Calculations on the reaction RuO4 → RuO3* + O* at a full inhibitor layer of pyridine (bound by pyridine → C5H4N* + ½ H2; 4.7 per nm²), less one molecule per cell, on clean Cu(111) (1.48 nm² supercell) with r²SCAN+rVV10 (remark: not checked against measurements) yield a transition-state energy (relative to the separated reactants) of -3.29 eV, an activation barrier (from the adsorbed state) of 0.34 eV, a shift of the transition-state energy by the inhibitor (inhibited less uninhibited surface, each at its best site) of -0.48 eV and a reaction energy (from the separated reactants to the adsorbed products) of -3.50 eV.
Calculations on the reaction O-H* + HfCl4 → O-HfCl3* + HCl at a full inhibitor layer of bis(dimethylamino)dimethylsilane (bound by SiMe2(NMe2)2 + H* → SiC4H12N* + C2H7N; 2.3 per nm²), less one molecule per cell, on hydroxylated monoclinic ZrO2(-111) with 4.5 bridging OH nm⁻² (1.33 nm² supercell) with rev-vdW-DF2//r²SCAN+rVV10 (remark: not checked against measurements) yield a transition-state energy (relative to the separated reactants) of -1.74 eV, an activation barrier (from the adsorbed state) of 1.01 eV, a shift of the transition-state energy by the inhibitor (inhibited less uninhibited surface, each at its best site) of 0.22 eV, a reaction energy (from the separated reactants to the adsorbed products) of -2.16 eV and a reaction energy (from the separated reactants to the separated products) of -1.83 eV.
Calculations on the reaction O-[C3H9Si]* + Hf(OiPr)4 → O-Hf(OiPr)3* + [C3H9Si]OiPr (Hf(OiPr)4 = tetraisopropoxohafnium) at a full inhibitor layer of (dimethylamino)trimethylsilane (bound by SiMe3(NMe2) + H* → SiC3H9* + C2H7N; 2.8 per nm²) on amorphous SiO2 with 4.1 OH/nm² (1.45 nm² supercell) with optB88-vdW//r²SCAN+rVV10 (remark: not checked against measurements; an unconfirmed saddle; one patch of a glass that a learned potential made; the slab has a lower form) yield a transition-state energy (relative to the separated reactants) of 0.89 eV and an activation barrier (from the adsorbed state) of 2.08 eV.
Calculations on the reaction [C6H13S]* + HfCp(NMe2)3 → NMe2* + [C6H13S]Hf(C5H5)(NMe2)2 (HfCp(NMe2)3 = (cyclopentadienyl)tris(dimethylamido)hafnium) at a full inhibitor layer of hexanethiol (bound by HexSH + OH* → C6H13S* + H2O; 4.2 per nm²) on amorphous HfO2 with 6.7 OH per nm² (1.19 nm² cell) with rev-vdW-DF2//r²SCAN+rVV10 (remark: not checked against measurements; a higher saddle may lie on the way; from a constrained structure, not a true saddle; one patch of a glass that a learned potential made) yield a transition-state energy (relative to the separated reactants) of 2.43 eV and an activation barrier (from the adsorbed state) of 3.07 eV.
Calculations on the reaction MoO2Cl2 → MoO2Cl* + Cl* at a full inhibitor layer of trichloro(propyl)silane (bound by Si(nPr)Cl3 → SiC3H7* + 3 Cl*; 2.0 per nm²), less one molecule per cell, on clean Mo(110) (1.54 nm² supercell) with rev-vdW-DF2//r²SCAN+rVV10 (remark: not checked against measurements; an unconfirmed saddle; the inhibitors move aside, over an unknown barrier; the reference layer relaxed to a lower form) yield a transition-state energy (relative to the separated reactants) of -3.62 eV and an activation barrier (from the adsorbed state) of 0.09 eV.
With r²SCAN+rVV10, we obtain for the reaction Ru(dmbd)(CO)3 → C9H9O3Ru* + H* (by C-H scission; Ru(dmbd)(CO)3 = tricarbonyl(2,3-dimethylbutadiene)ruthenium) at a full inhibitor layer of bis(dimethylamino)dimethylsilane (bound by SiMe2(NMe2)2 → SiC6H17N2* + ½ H2; 1.9 per nm²) on clean Ru(0001) (1.57 nm² supercell) (remark: not checked against measurements; an unconfirmed saddle; the inhibitors move aside, over an unknown barrier) a transition-state energy (relative to the separated reactants) of 0.73 eV, an activation barrier (from the adsorbed state) of 1.28 eV and a shift of the transition-state energy by the inhibitor (inhibited less uninhibited surface, each at its best site) of 4.59 eV.
With optB88-vdW//r²SCAN+rVV10, we obtain for the reaction Mo(C6H6)2 → Mo(C6H6)* + C6H6 at a full inhibitor layer of bis(dimethylamino)dimethylsilane (bound by SiMe2(NMe2)2 + H* → SiC4H12N* + C2H7N; 1.8 per nm²) on amorphous Al2O3 with 7.2 OH/nm² (1.11 nm² supercell) (remark: not checked against measurements; a structure isn't fully relaxed; from a constrained structure, not a true saddle; one patch of a glass that a learned potential made; the slab has a lower form) a transition-state energy (relative to the separated reactants) of 0.81 eV and a shift of the transition-state energy by the inhibitor (inhibited less uninhibited surface, each at its best site) of 0.18 eV.
Calculations on the reaction [C4H7O]* + Mo(CO)6 → [C4H7O]Mo(CO)5* + CO at a full inhibitor layer of butanal (bound by butanal → C4H7O* + ½ H2; 4.0 per nm²) on clean W(110) (1.48 nm² supercell) with rev-vdW-DF2//r²SCAN+rVV10 (remark: not checked against measurements; from a constrained structure, not a true saddle) yield a transition-state energy (relative to the separated reactants) of 1.75 eV and an activation barrier (from the adsorbed state) of 2.02 eV.
Calculations on the reaction O-H* + RuO4 → O-RuO3(OH)* on native-oxide model for ruthenium consisting of a disordered RuO2 layer on Ru(0001) with 3.8 OH per square nanometre (1.57 nm² supercell) with optB88-vdW//r²SCAN+rVV10 (remark: r2SCAN+rVV10 missed its lab check on barriers; its electronic state is in doubt; one patch of a glass that a learned potential made) yield a transition-state energy (relative to the separated reactants) of -1.10 eV.
Calculations on the reaction [C5H4N]* + Ru(chd)(CO)3 → [C5H4N]Ru(chd)(CO)2* + CO (Ru(chd)(CO)3 = tricarbonyl(1,3-cyclohexadiene)ruthenium) at a full inhibitor layer of pyridine (bound by pyridine → C5H4N* + ½ H2; 4.5 per nm²) on clean TiN(100) (1.78 nm² supercell) with r²SCAN+rVV10 (remark: not checked against measurements; from a constrained structure, not a true saddle) yield a transition-state energy (relative to the separated reactants) of 5.99 eV.
With PBE0-D3(BJ) on r²SCAN+rVV10 geometries, we obtain for the reaction Si-O + H2O → Si-OH + H-O of one molecule with one Si-O bond in carbon-bridged OSG (SiCOH) with bridging CH2:O = 1:3 (model Si32C16O48H32) (for one representative 1.63 Å Si–O bond, attacked Si coordinated by 4 O, leaving O by 2 Si, Si–O–Si angle 144°) (remark: barely checked against measurements; the glass is a bond-switching model; probably about 0.2 eV too low, to judge by coupled cluster on molecules) a transition-state energy (relative to the free gas and the empty glass) of 1.56 eV and an activation barrier (from the molecule's lowest state beside the bond) of 1.96 eV.
With HSE06-D3(BJ)//r²SCAN+rVV10, we obtain for the reaction [C5H7O2]* + WF6 → F* + [C5H7O2]WF5 at a full inhibitor layer of acetylacetone (enol) (bound by Hacac + NH2* → C5H7O2* + NH3; 3.4 per nm²), less one molecule per cell, on non-crystalline Si3N4 with 4.3 surface NH2 and 4.3 surface NH per square nanometer (1.16 nm² supercell) (remark: not checked against measurements; from a constrained structure, not a true saddle; its edge-sharing tetrahedra may be unusually reactive; one patch of a glass that a learned potential made; the slab has a lower form) a transition-state energy (relative to the separated reactants) of 2.27 eV and an activation barrier (from the adsorbed state) of 2.69 eV.
Calculations on the reaction O-H* + SiHCl3 → O-SiHCl2* + HCl on amorphous Si2N2O surface terminated with 1.7 NH2, 3.4 OH and 3.4 NH groups per nm² (1.18 nm² supercell) with HSE06-D3(BJ)//r²SCAN+rVV10 (remark: r2SCAN+rVV10 missed its lab check on barriers; its edge-sharing tetrahedra may be unusually reactive; one patch of a glass that a learned potential made; the slab has a lower form) yield a transition-state energy (relative to the separated reactants) of -0.33 eV.
Calculations on the reaction O-H* + HfCl4 → O-HfCl3* + HCl at a full inhibitor layer of butanethiol (bound by BuSH + OH* → C4H9S* + H2O; 4.1 per nm²), less one molecule per cell, on amorphous MoO3 with 4.1 OH per nm² (a model of molybdenum's native oxide) (1.46 nm² cell) with optB88-vdW//r²SCAN+rVV10 (remark: not checked against measurements; from a constrained structure, not a true saddle; one patch of a glass that a learned potential made; the products lie above the transition state) yield a transition-state energy (relative to the separated reactants) of -0.83 eV and a shift of the transition-state energy by the inhibitor (inhibited less uninhibited surface, each at its best site) of -0.17 eV.
Calculations on the etch step (*Ge)2SiCl2 + Cl(g) → (*Ge)SiCl3 + *Ge• (Cl• breaking the Si-Ge back bond, from the Si side; once the site has reacted with 1 Cl2; Ge in place of two of the site's Si neighbours) on (2×1) Si(100) with Cl on every dimer atom, one each (1.18 nm² surface cell) with r²SCAN+rVV10 (remark: this method missed its lab check on barriers; includes the strain of a crowded layer; semilocal DFT tends to lower or remove radicals' barriers; the path was followed in a higher electronic state; the saddle may be that of another motion; without the halogen atom's spin-orbit coupling) yield a transition-state energy (relative to the separated reactants) of -0.32 eV.
Calculations on the reaction O-[C4H12NSi]* + TiCl4 → O-TiCl3* + [C4H12NSi]Cl* at a full inhibitor layer of bis(dimethylamino)dimethylsilane (bound by SiMe2(NMe2)2 + H* → SiC4H12N* + C2H7N; 2.0 per nm²), less one molecule per cell, on amorphous TiO2 with 4.1 OH/nm² (1.46 nm² supercell) with rev-vdW-DF2//r²SCAN+rVV10 (remark: not checked against measurements; one patch of a glass that a learned potential made) yield a transition-state energy (relative to the separated reactants) of 0.15 eV, an activation barrier (from the adsorbed state) of 0.99 eV and a reaction energy (from the separated reactants to the adsorbed products) of -0.65 eV.
With r²SCAN+rVV10, we obtain for the reaction Si-Si + H2O → Si-OH + H-Si of one molecule with one Si-Si bond in non-crystalline SiC hydrogenated to 42 at.% H (cell formula Si40C44H60) (at one 2.49 Å bond picked for a low product, with the attacked Si bonded to 1 H, 2 C and 1 Si, and the leaving Si to 3 C and 1 Si at angles of 98°, 107° and 135° to the bond) (remark: barely checked against measurements; the glass is a bond-switching model; probably about 0.2 eV too low, to judge by coupled cluster on molecules) a transition-state energy (relative to the free gas and the empty glass) of 1.62 eV and an activation barrier (from the molecule's lowest state beside the bond) of 1.91 eV.
With rev-vdW-DF2//r²SCAN+rVV10, we obtain for the reaction Si-H* + MoOCl4 → Si-MoOCl3* + HCl on 4H-SiC(0001), with one H on each top Si atom (0.98 nm² cell) (remark: r2SCAN+rVV10 missed its lab check on barriers; a lower path may exist; a spin crossing wasn't calculated; on the hexagonally stacked one of this polytype's two terraces) a transition-state energy (relative to the separated reactants) of 2.11 eV.